Calculated properties

Compound	Space group	Case	Functional	Result	lab value
cubic cesium lithium lutetium fluoride Cs₂LiLuF₆	Fm3̄m, cubic	-	HSE	calculated least direct gap 9.41 eV	-
Cr(SeO3)2	P21/c	-	r²SCAN+rVV10	density 4.40 g/cm³; energy above competing phases 29 meV/atom; cohesive energy 4.15 eV/atom	-
hexagonal Sr-Ag-Bi compound SrAgBi	P6₃/mmc, hexagonal	-	r²SCAN+rVV10	shear modulus 27 GPa; Young's modulus 67 GPa	-
La2GaGe2	Immm	-	r²SCAN	largest atomic moment 0.05 μB; magnetisation 0.03 T; size of the spin polarisation at Fermi level 20 %; lead of parallel spins over the best other order 1 meV per magnetic atom	-
KFe2F7	I4/mmm	-	r²SCAN	magnetic moment 0.00 μB per atom	-
triclinic manganese vanadium oxide Mn₂V₄O₁₃	P1̄, triclinic	-	r²SCAN+U	largest atomic moment 3.23 μB; magnetisation 0.00 T; lead of parallel spins over the best other order -5.8 meV per magnetic atom	-
Rh2VSn	Fm-3m	-	GGA-PBE	largest atomic moment 1.63 μB; magnetisation 0.48 T; size of the spin polarisation at Fermi level 60 %; lead of parallel spins over the best other order 30 meV per magnetic atom	-
cubic Sc-Zr-Pt compound ScZrPt₂	Fm3̄m, cubic	-	r²SCAN	density 11.98 g/cm³; energy above competing phases 123 meV/atom; cohesive energy 6.41 eV/atom; states at Fermi level 0.83 per eV per atom	-
orthorhombic mercury cadmium selenide Hg₂CdSe₃	Imm2, orthorhombic	-	r²SCAN+rVV10	volume 28.8 Å³ per atom	-
spinel ZnFe2O4	Fd-3m	-	GGA-PBE	formation energy -1.25 eV per atom	formation enthalpy = -1171 kJ/mol (cubic)
orthorhombic thallium copper niobium sulfide TlCu₂NbS₄	Ama2, orthorhombic	-	DD-r²SCANH with spin-orbit coupling	calculated band gap 2.38 eV	-
monoclinic BaHfSiO₅	C2/c, monoclinic	temperature: 1200	PET-MAD corrected by r²SCAN, by heating in classical dynamics	temperature of its mean structure's first change of symmetry in dynamics under a potential corrected by DFT 112 K	-
trigonal barium scandium niobium oxide Ba₂ScNbO₆	P3̄m1, trigonal	-	r²SCAN	volume 14.5 Å³ per atom	-
cubic lithium manganese nitride LiMn₃N	Pm3̄m, cubic	-	r²SCAN	magnetic moment 0.00 μB per atom	-
tetragonal cesium sodium telluride CsNaTe	P4/nmm, tetragonal	-	r²SCAN+rVV10	density 3.97 g/cm³; energy above competing phases -51 meV/atom; cohesive energy 2.71 eV/atom	-
Cr2MoN4	Fd-3m	-	r²SCAN	formation energy -0.63 eV per atom	-